Calculated properties

* PtSe4 (space group P2_1/c, monoclinic), free-standing 2D crystal, 2 layers: r2SCAN+D3(BJ) cleavage energy Ecl 0.44 J m-2
* Zr2FeIn, (110)-oriented slab, about 9 Å thick (on the ordered crystal's own axes), with Sn for the outermost In: BEEF-vdW work function Φ 4.05 eV